* CrGaV2O8 (C2/m): r²SCAN largest spin moment on one atom 2.505 μB
* ZnPbAsSb (Cc): r²SCAN+SOC density of states within about 0.2 eV of the Fermi level 0.065 states/eV per atom
* Ta2W2Cu (C2/m): r²SCAN volume 16.1 Å³/atom
* BaLaH$_5$ (C2/c): mTASK hole mass (harmonic mean over directions) 1.019 m_e